Simulation summary

| formula | case | functional | remark | result |
|---|---|---|---|---|
| amorphous ternary oxide containing gallium and zinc in a mole ratio of 1 to 2 | O atom (bonded to 1 Ga and 2 Zn; 3.07 Å from the defect) at interstitial H (charge +1; as a hydroxyl; nearest metals Ga at 2.4 Å, Zn at 2.5 Å, Zn at 2.6 Å, Ga at 2.8 Å and Zn at 3.1 Å) | r2SCAN | such values missed their lab check; a learned potential made the glass | ¹⁷O QCC (C_Q) 5.03 MHz; η (EFG) 0.18 |
| a-InGaZnO (In:Ga:Zn = 1:3:2) | O atom (bonded to 3 Ga; 3.65 Å from the defect) at an O vacancy holding one H (charge -1; as H on metal; the missing O was bonded to 1 In and 2 Ga; nearest metals Ga at 1.5 Å, Ga at 1.7 Å, In at 2.7 Å, Zn at 3.1 Å and In at 3.5 Å) | LAK on r2SCAN geometries | such values missed their lab check; a learned potential made the glass; metals trap two of the electrons, and in HSE06 such forms are almost never as stable as charge +1 | ¹⁷O QCC (C_Q) 4.71 MHz |
| amorphous InGaZnO4 generated with a cooling rate of 270 K/ps | O atom (bonded to 3 Ga; 2.93 Å from the defect) at an O vacancy holding two H (charge +2; as one H on metal and a hydroxyl; the missing O was bonded to 2 Ga and 1 Zn; nearest metals Ga at 1.8 Å, Zn at 1.9 Å, Ga at 2.4 Å, In at 2.8 Å and Zn at 3.6 Å) | LAK on r2SCAN geometries | such values missed their lab check; a learned potential made the glass; includes a lasting rearrangement of the glass | ¹⁷O QCC (C_Q) 6.13 MHz |
| amorphous In-Ga-Zn oxide (In:Ga:Zn = 1:1:2) | O atom (bonded to 2 In, 1 Ga and 1 Zn; 3.37 Å from the defect) at interstitial H (charge -1; as a hydroxyl; nearest metals Zn at 2.3 Å, Zn at 2.3 Å, Ga at 2.5 Å, Ga at 2.8 Å and In at 3.0 Å) | HSE06 on r2SCAN geometries | such values missed their lab check; a learned potential made the glass; metals trap two of the electrons, and in HSE06 such forms are almost never as stable as charge +1 | ¹⁷O QCC (C_Q) 2.45 MHz |
| amorphous Ga-Zn oxide (Ga:Zn = 1:1) | O atom (bonded to 4 Ga; 3.07 Å from the defect) at an O vacancy (charge 0; the missing O was bonded to 1 Ga and 2 Zn; nearest metals Ga at 1.4 Å, Zn at 1.6 Å, Zn at 2.2 Å, Ga at 3.1 Å and Ga at 3.5 Å) | LAK on r2SCAN geometries | such values missed their lab check; a learned potential made the glass | ¹⁷O QCC (C_Q) 2.91 MHz |
| amorphous In-Zn oxide (In:Zn = 1:5) | O atom (bonded to 1 In and 3 Zn; to 1 In and 4 Zn without the defect; 2.55 Å from the defect) at an O vacancy (charge +2; the missing O was bonded to 2 In and 2 Zn; nearest metals In at 1.8 Å, Zn at 2.2 Å, Zn at 2.5 Å, In at 2.9 Å and Zn at 3.2 Å) | r2SCAN | such values missed their lab check; a learned potential made the glass | ¹⁷O QCC (C_Q) -3.35 MHz; η (EFG) 0.77 |
| amorphous In-Ga-Zn oxide (In:Ga:Zn = 3:1:1) | O atom (bonded to 2 In and 2 Zn; 3.58 Å from the defect) at an O vacancy (charge 0; the missing O was bonded to 1 In and 3 Zn; nearest metals In at 1.2 Å, Zn at 2.0 Å, Zn at 2.4 Å, Zn at 2.8 Å and Zn at 3.3 Å) | LAK on r2SCAN geometries | such values missed their lab check; a learned potential made the glass | ¹⁷O QCC (C_Q) -1.79 MHz |
| a-InGaZnO (In:Ga:Zn = 1:4:1) | O atom (bonded to 3 Ga; 3.88 Å from the defect) at an O vacancy (charge +2; the missing O was bonded to 1 In and 2 Ga; nearest metals Ga at 2.4 Å, In at 2.5 Å, Ga at 2.9 Å, Ga at 2.9 Å and Ga at 3.3 Å) | LAK on r2SCAN geometries | such values missed their lab check; a learned potential made the glass | ¹⁷O QCC (C_Q) 4.73 MHz |
| amorphous In-Ga-Zn oxide (In:Ga:Zn = 4:2:3) | O atom (bonded to 1 Ga and 2 Zn; 3.23 Å from the defect) at an O vacancy holding one H (charge +1; as H on metal; the missing O was bonded to 1 In, 1 Ga and 1 Zn; nearest metals Ga at 1.9 Å, Zn at 2.3 Å, In at 2.6 Å, Zn at 3.0 Å and In at 3.5 Å) | LAK on r2SCAN geometries | such values missed their lab check; a learned potential made the glass | ¹⁷O QCC (C_Q) 4.05 MHz |
| a-InGaZnO (In:Ga:Zn = 2:1:1) | O atom (bonded to 1 In, 1 Ga and 2 Zn at 1.89 to 2.47 Å), undefected host, quenched structure no. 6 | HSE06 on r2SCAN geometries | such values missed their lab check; a learned potential made the glass | ¹⁷O QCC (C_Q) 4.75 MHz |
| a-InGaZnO (In:Ga:Zn = 1:1:4) | O atom (bonded to 1 In and 3 Zn; 2.70 Å from the defect) at interstitial H (charge -1; as H on metal; nearest metals Zn at 1.7 Å, Zn at 1.8 Å, Zn at 2.4 Å, Zn at 2.6 Å and Zn at 2.6 Å) | HSE06 on r2SCAN geometries | such values missed their lab check; a learned potential made the glass; usually not the lowest form at this charge | ¹⁷O QCC (C_Q) 3.46 MHz |
| a-InGaZnO (In:Ga:Zn = 10:1:1) | O atom (bonded to 3 In; 3.52 Å from the defect) at an O vacancy holding one H (charge -1; as H on metal; the missing O was bonded to 4 In; nearest metals In at 1.7 Å, In at 1.9 Å, In at 2.2 Å, In at 3.1 Å and In at 3.7 Å) | r2SCAN | such values missed their lab check; a learned potential made the glass; it may ionize in a larger cell; metals trap two of the electrons, and in HSE06 such forms are almost never as stable as charge +1 | ¹⁷O QCC (C_Q) 4.53 MHz; η (EFG) 0.50 |